HSE06 run on W2MoSi6 (space group #21) finished: calculated energy band gap = 0.37 eV
PBE run on ordered W0.5Mo0.5N (space group #156), point defect O_N (site 2 of 4), 1/16 substitution finished: lattice parameter along the a axis = 2.859 angstrom, lattice parameter c = 11.58 angstrom, average bond length at the dopant site (6 nearest neighbors) = 2.263 angstrom, volume change per atom = 0.599 %
LDA run on Al3BAs4 (space group R3m), (11-20) surface, 3.8 Å film finished: average nearest-neighbour interatomic distance = 2.229 angstrom, film thickness (nucleus to nucleus) = 2.631 angstrom, shortest nearest-neighbor distance = 1.961 angstrom
vdW-DF-C09 run on Al5BN6 (space group #189) (remark: doubtful: it includes the strain energy of another functional's geometry) finished: ΔHf = -1.15 eV/atom
PBE run on FeSe (space group P4/nmm), sheet, 2 layers (remark: doubtful) finished: calculated energy band gap = 0.00 eV
PBE run on Sc2O2S (space group #194), point defect Sn_Sc, 1/12 substitution (remark: doubtful) finished: net spin magnetisation per cell = 0.121 μB, maximum local spin moment = 0.045 μB
HSE03 run on (100)-oriented Sr2ZrSnO6 surface (space group #127), 5.8 Å thick film finished: calculated Eg^dir = 4.042 eV
PBEsol run on (11-20)-oriented BAlAsSb surface (space group #160), 5.8 Å thick film finished: surface formation energy = 0.78 J/m²